Computed values

Ag2SnTeS2 [Cmc2_1, No. 36] by r2SCAN+rVV10 and r2SCAN -> averaged LO-phonon energy ELO 23 meV
AlN [F-43m, No. 216] by r2SCAN -> averaged LO-phonon energy ELO 113 meV
Al(TeO3)F [P2_1/c, No. 14] by r2SCAN -> averaged LO-phonon energy ELO 71 meV
TlSmS2 [R-3m, No. 166] by r2SCAN+rVV10 and r2SCAN -> averaged LO-phonon energy ELO 29 meV
P [Pm, No. 6] by r2SCAN+rVV10 and r2SCAN -> averaged LO-phonon energy ELO 35 meV
wurtzite ZnS [P63mc] by r2SCAN -> averaged LO-phonon energy ELO 42 meV
zinc-blende BePo [F-43m, No. 216] by r2SCAN -> averaged LO-phonon energy ELO 57 meV
Ba2Sr2BiSbO [I4mm, No. 107] by r2SCAN+rVV10 and r2SCAN -> averaged LO-phonon energy ELO 20 meV